Computed values

Q: What does rev-vdW-DF2//r²SCAN+rVV10 give for the removal of one surface atom as AuH2(g) on initially clean Au(100) after adsorption of 23.8 H atoms per nm² (1.34 nm² slab cell) (remark: not checked against measurements; a rebuilt layer, which a real surface needn't reach; an upper bound)?
A: The E_removal (easiest site found, any ligands from the surface) is 2.37 eV.

Task: estimate the rev-vdW-DF2//r²SCAN+rVV10 result for the removal of one surface atom as SiH4(g) on initially bare 4H-SiC(11-20) slab + 22.4 H nm⁻² (1.07 nm² slab cell) (remark: not checked against measurements; a rebuilt layer, which a real surface needn't reach; an upper bound).
Answer: E_removal (easiest site found, any ligands from the surface) 4.04 eV

Task: estimate the rev-vdW-DF2//r²SCAN+rVV10 result for the removal of one surface atom as H2O(g) on restructured a-InGaZnO4 with OH groups after adsorption of 5.2 HCl molecules per nm² (1.16 nm² slab cell) (remark: not checked against measurements; a rebuilt layer, which a real surface needn't reach; an upper bound; one patch of a glass that a learned potential made).
Answer: E_removal (easiest site found, any ligands from the surface) 0.80 eV

Task: estimate the r²SCAN+rVV10 result for the removal of one surface atom as GaF3(g) on GaN(10-10) with F singly capping each top Ga and H singly capping each top N, after replacing 1.0 N per nm² with 3 F each (0.99 nm² slab cell) (remark: not checked against measurements; a rebuilt layer, which a real surface needn't reach; an upper bound).
Answer: E_removal (easiest site found, any ligands from the surface) 1.96 eV

Task: estimate the r²SCAN+rVV10 result for the removal of one surface atom as IrO2(g) on initially clean Ir(100) after adsorption of 13.6 O atoms per nm² (1.18 nm² slab cell) (remark: not checked against measurements; an upper bound).
Answer: E_removal (easiest site found, any ligands from the surface) 5.39 eV

Task: estimate the RPBE//r²SCAN+rVV10 result for the removal of one surface atom as WO2Cl2(g) on (2×1) O/W(110) surface (1/2 ML O in 3-fold hollows) with an additional 7.1 adsorbed Cl per nm² (1.13 nm² slab cell) (remark: not checked against measurements; a rebuilt layer, which a real surface needn't reach; an upper bound).
Answer: E_removal (easiest site found, any ligands from the surface) 0.41 eV

Task: estimate the r²SCAN+rVV10 result for the removal of one surface atom as AgH(g) on initially bare Ag(111), after adsorbing 10.4 H per nm² (0.86 nm² cell) (remark: not checked against measurements; an upper bound).
Answer: E_removal (easiest site found, any ligands from the surface) 3.51 eV

Task: estimate the rev-vdW-DF2//r²SCAN+rVV10 result for the removal of one surface atom as CO2(g) on diamond(100)-(2×1), with one H on each dimer atom, after adsorbing 2.0 O per nm² (1.01 nm² slab cell) (remark: not checked against measurements; a rebuilt layer, which a real surface needn't reach; an upper bound).
Answer: E_removal (easiest site found, any ligands from the surface) 1.96 eV

Task: estimate the rev-vdW-DF2//r²SCAN+rVV10 result for the removal of one surface atom as NH3(g) on amorphous Si2N2O surface carrying 1.7 NH2, 3.4 OH and 3.4 NH per nm², with 3.4 HF per nm² adsorbed (1.18 nm² slab cell) (remark: not checked against measurements; a rebuilt layer, which a real surface needn't reach; an upper bound; one patch of a glass that a learned potential made; the starting surface has a lower form).
Answer: E_removal (easiest site found, any ligands from the surface) 0.57 eV

Q: What does rev-vdW-DF2//r²SCAN+rVV10 give for the removal of one surface atom as NF3(g) on ZrN (100) surface, bare before adsorption, with 19.1 × 10¹⁴ F atoms/cm² adsorbed (0.84 nm² slab cell) (remark: not checked against measurements; a rebuilt layer, which a real surface needn't reach; an upper bound; the slab may be too thin)?
A: The E_removal (easiest site found, any ligands from the surface) is 9.80 eV.

Task: estimate the rev-vdW-DF2//r²SCAN+rVV10 result for the removal of one surface atom as InCl(g) on initially bare In0.5Ga0.5As(110), after adsorbing 2.7 Cl per nm² (1.46 nm² cell) (remark: not checked against measurements; a rebuilt layer, which a real surface needn't reach; an upper bound; the alloy is an ordered stand-in).
Answer: E_removal (easiest site found, any ligands from the surface) 1.89 eV

Q: What does RPBE//r²SCAN+rVV10 give for the removal of one surface atom as H2O(g) on hydroxylated α-Al2O3(1-102), with 4.1 terminal OH and 4.1 bridging OH per nm², after adsorbing 3.3 HCl per nm² (1.22 nm² cell) (remark: not checked against measurements; an upper bound; the starting surface has a lower form)?
A: The E_removal (easiest site found, any ligands from the surface) is 0.84 eV.

Task: estimate the rev-vdW-DF2//r²SCAN+rVV10 result for the removal of one surface atom as GeCl2(g) on Ge(100)-(2×1):H (one H on each dimer atom) with 1.6 H per nm² replaced by Cl (1.28 nm² slab cell) (remark: not checked against measurements; an upper bound).
Answer: E_removal (easiest site found, any ligands from the surface) 3.88 eV

Q: What does HSE06//r²SCAN+rVV10 give for the removal of one surface atom as SiCl4(g) on α-quartz SiO2(0001) after exchange of 3.5 O/nm² for Cl at a Cl:O ratio of 2:1, starting from the bare siloxane termination (1.44 nm² slab cell) (remark: not checked against measurements; a rebuilt layer, which a real surface needn't reach; an upper bound)?
A: The E_removal (easiest site found, any ligands from the surface) is 5.57 eV.

Q: What does rev-vdW-DF2//r²SCAN+rVV10 give for the removal of one surface atom as H2O(g) on previously adsorbate-free (110) face of rutile-structure GeO2 loaded with 5.6 HF per square nanometer (1.07 nm² slab cell) (remark: not checked against measurements; an upper bound; sensitive to the slab's thickness)?
A: The E_removal (easiest site found, any ligands from the surface) is 3.30 eV.

Task: estimate the r²SCAN+rVV10 result for the removal of one surface atom as TiF3(g) on rearranged bare C54-TiSi2(001) carrying 30.6 adsorbed F per nm² (1.57 nm² slab cell) (remark: not checked against measurements; a rebuilt layer, which a real surface needn't reach; an upper bound; r2SCAN+rVV10's magnetism here may be an artefact).
Answer: E_removal (easiest site found, any ligands from the surface) 2.08 eV